{"compound": "wurtzite beryllium telluride", "method": "r²SCAN", "(∂Eg/∂T)_V at T ≈ 300 K (fixed cell, r²SCAN phonons) [meV/K]": -0.300}
{"compound": "SrHf(BO3)2", "space_group": "R-3", "method": "r²SCAN", "(∂Eg/∂T)_V at T ≈ 300 K (fixed cell, r²SCAN phonons) [meV/K]": -1.059}
{"compound": "full-Heusler Fe2TaAl", "space_group": "Fm-3m", "method": "r²SCAN", "(∂Eg/∂T)_V at T ≈ 300 K (fixed cell, r²SCAN phonons) [meV/K]": -0.191}